Simulation summary

r2SCAN run on Pd5Au2In (space group I4/mmm) finished: shear modulus = 45.1 GPa, Young's modulus = 124 GPa, Poisson ratio = 0.38, density = 13.5 g/cm³, hydrostatic bulk modulus = 166 GPa, universal anisotropy index = 1.2
r2SCAN run on monoclinic AuPdV (space group C2/c) finished: shear modulus = 62.0 GPa, Young's modulus = 164 GPa, Poisson ratio = 0.33, density = 12.7 g/cm³, hydrostatic bulk modulus = 154 GPa, universal anisotropy index = 2.1
r2SCAN+rVV10 run on triclinic C20H12Cd3N14S6 (space group P-1) finished: shear modulus = 7.0 GPa, Young's modulus = 18.3 GPa, Poisson ratio = 0.31, density = 2.20 g/cm³, hydrostatic bulk modulus = 14.7 GPa, universal anisotropy index = 2.9
r2SCAN run on Ti4PdAu (space group P4/mmm) finished: shear modulus = 54.4 GPa, Young's modulus = 145 GPa, Poisson ratio = 0.34, density = 8.31 g/cm³, hydrostatic bulk modulus = 147 GPa, universal anisotropy index = 2.4
r2SCAN run on tetragonal IrNiMg4 (space group P4/mmm) finished: shear modulus = 47.9 GPa, Young's modulus = 117 GPa, Poisson ratio = 0.22, density = 5.79 g/cm³, hydrostatic bulk modulus = 64.8 GPa, universal anisotropy index = 1.9
r2SCAN run on hexagonal TbLiGe (space group P-62m) finished: shear modulus = 50.8 GPa, Young's modulus = 120 GPa, Poisson ratio = 0.19, density = 6.43 g/cm³, hydrostatic bulk modulus = 63.5 GPa, universal anisotropy index = 0.24
r2SCAN run on GdAu2In (space group Fm-3m) finished: shear modulus = 22.3 GPa, Young's modulus = 62.1 GPa, Poisson ratio = 0.39, density = 12.9 g/cm³, hydrostatic bulk modulus = 97.1 GPa, universal anisotropy index = 0.45
r2SCAN run on CuTeF6 (space group P-1) finished: shear modulus = 16.6 GPa, Young's modulus = 37.2 GPa, Poisson ratio = 0.12, density = 4.39 g/cm³, hydrostatic bulk modulus = 12.1 GPa, universal anisotropy index = 4.5
r2SCAN+rVV10 run on cubic CeP (space group Fm-3m) finished: shear modulus = 52.8 GPa, Young's modulus = 125 GPa, Poisson ratio = 0.18, density = 5.55 g/cm³, hydrostatic bulk modulus = 65.6 GPa, universal anisotropy index = 0.84; vs observed: density = 5.56 g/cm³ (X-ray)
r2SCAN+U run on triclinic V2OF5 (space group P1) finished: shear modulus = 42.4 GPa, Young's modulus = 85.5 GPa, Poisson ratio = 0.01, density = 3.52 g/cm³, hydrostatic bulk modulus = 22.9 GPa, universal anisotropy index = 3.2
r2SCAN run on tetragonal ZnNi9Mn2 (space group P4/mmm) finished: shear modulus = 91.6 GPa, Young's modulus = 237 GPa, Poisson ratio = 0.29, density = 8.77 g/cm³, hydrostatic bulk modulus = 190 GPa, universal anisotropy index = 1.4
r2SCAN run on YZrPt2 (space group Amm2) finished: shear modulus = 35.8 GPa, Young's modulus = 98.9 GPa, Poisson ratio = 0.38, density = 11.6 g/cm³, hydrostatic bulk modulus = 137 GPa, universal anisotropy index = 1.1
r2SCAN run on orthorhombic GaSc2B2 (space group Cmmm) finished: shear modulus = 112 GPa, Young's modulus = 260 GPa, Poisson ratio = 0.16, density = 4.53 g/cm³, hydrostatic bulk modulus = 125 GPa, universal anisotropy index = 0.86
r2SCAN run on Ba8NiAu3 (space group C222) finished: shear modulus = 7.5 GPa, Young's modulus = 19.0 GPa, Poisson ratio = 0.27, density = 5.00 g/cm³, hydrostatic bulk modulus = 13.6 GPa, universal anisotropy index = 0.21
r2SCAN run on tetragonal GaZn4Mg5 (space group P4/mmm) finished: shear modulus = 21.8 GPa, Young's modulus = 58.0 GPa, Poisson ratio = 0.33, density = 4.26 g/cm³, hydrostatic bulk modulus = 56.4 GPa, universal anisotropy index = 4.5
r2SCAN run on orthorhombic ZrCrAgS4 (space group Imma) finished: shear modulus = 26.4 GPa, Young's modulus = 71.2 GPa, Poisson ratio = 0.35, density = 4.37 g/cm³, hydrostatic bulk modulus = 78.6 GPa, universal anisotropy index = 0.61
r2SCAN run on Tl2Cu(SeO4)2·6H2O (space group P21/c) finished: shear modulus = 8.9 GPa, Young's modulus = 23.9 GPa, Poisson ratio = 0.34, density = 4.04 g/cm³, hydrostatic bulk modulus = 25.2 GPa, universal anisotropy index = 0.85; vs observed: density = 3.94 g/cm³ (monoclinic, single crystal)
r2SCAN+rVV10 run on tetragonal Bi2Mn2Ba (space group I4/mmm) finished: shear modulus = 19.3 GPa, Young's modulus = 49.9 GPa, Poisson ratio = 0.29, density = 7.54 g/cm³, hydrostatic bulk modulus = 39.6 GPa, universal anisotropy index = 0.32
r2SCAN run on cubic double perovskite NbGdBa2O6 finished: shear modulus = 77.6 GPa, Young's modulus = 198 GPa, Poisson ratio = 0.27, density = 6.67 g/cm³, hydrostatic bulk modulus = 145 GPa, universal anisotropy index = 0.38
r2SCAN run on hexagonal Al2Pd4YCa (space group P-6m2) finished: shear modulus = 33.6 GPa, Young's modulus = 88.8 GPa, Poisson ratio = 0.32, density = 6.62 g/cm³, hydrostatic bulk modulus = 79.9 GPa, universal anisotropy index = 0.17
r2SCAN run on orthorhombic Zn5Cu (space group Amm2) finished: shear modulus = 56.6 GPa, Young's modulus = 144 GPa, Poisson ratio = 0.28, density = 8.03 g/cm³, hydrostatic bulk modulus = 107 GPa, universal anisotropy index = 0.19
r2SCAN run on hexagonal Ga3CoNb2 (space group P63/mmc) finished: shear modulus = 105 GPa, Young's modulus = 262 GPa, Poisson ratio = 0.25, density = 8.63 g/cm³, hydrostatic bulk modulus = 173 GPa, universal anisotropy index = 0.04
r2SCAN run on orthorhombic AlY3S6 (space group Cmc21) finished: shear modulus = 32.7 GPa, Young's modulus = 84.8 GPa, Poisson ratio = 0.30, density = 3.53 g/cm³, hydrostatic bulk modulus = 69.5 GPa, universal anisotropy index = 0.47
r2SCAN run on Sc3CuGa3Ge2 (space group P-62m) finished: shear modulus = 50.9 GPa, Young's modulus = 130 GPa, Poisson ratio = 0.27, density = 5.95 g/cm³, hydrostatic bulk modulus = 96.0 GPa, universal anisotropy index = 0.27
r2SCAN run on tetragonal GaAuYCa (space group P4mm) finished: shear modulus = 32.0 GPa, Young's modulus = 81.4 GPa, Poisson ratio = 0.27, density = 6.98 g/cm³, hydrostatic bulk modulus = 59.6 GPa, universal anisotropy index = 0.34
r2SCAN run on orthorhombic Ga2Rh (space group Pnma) finished: shear modulus = 78.4 GPa, Young's modulus = 198 GPa, Poisson ratio = 0.27, density = 9.00 g/cm³, hydrostatic bulk modulus = 138 GPa, universal anisotropy index = 0.31
r2SCAN run on tetragonal Au3AgBa2As4 (space group P-4m2) finished: shear modulus = 26.0 GPa, Young's modulus = 69.8 GPa, Poisson ratio = 0.34, density = 9.09 g/cm³, hydrostatic bulk modulus = 74.1 GPa, universal anisotropy index = 0.41
r2SCAN run on orthorhombic AlFe6Si5 (space group Immm) finished: shear modulus = 167 GPa, Young's modulus = 414 GPa, Poisson ratio = 0.24, density = 6.77 g/cm³, hydrostatic bulk modulus = 268 GPa, universal anisotropy index = 0.01
r2SCAN+rVV10 run on monoclinic C17H18O2 (space group P21) finished: shear modulus = 3.4 GPa, Young's modulus = 9.4 GPa, Poisson ratio = 0.37, density = 1.28 g/cm³, hydrostatic bulk modulus = 12.0 GPa, universal anisotropy index = 8.2
r2SCAN run on Rh7Pt (space group Fm-3m) finished: shear modulus = 153 GPa, Young's modulus = 389 GPa, Poisson ratio = 0.27, density = 13.7 g/cm³, hydrostatic bulk modulus = 282 GPa, universal anisotropy index = 0.25
r2SCAN run on tetragonal PtSrGeSi2 (space group I4mm) finished: shear modulus = 51.1 GPa, Young's modulus = 131 GPa, Poisson ratio = 0.28, density = 7.10 g/cm³, hydrostatic bulk modulus = 97.7 GPa, universal anisotropy index = 0.05
r2SCAN run on CrFe7 (space group I4/mmm) finished: shear modulus = 83.1 GPa, Young's modulus = 211 GPa, Poisson ratio = 0.27, density = 7.82 g/cm³, hydrostatic bulk modulus = 153 GPa, universal anisotropy index = 0.42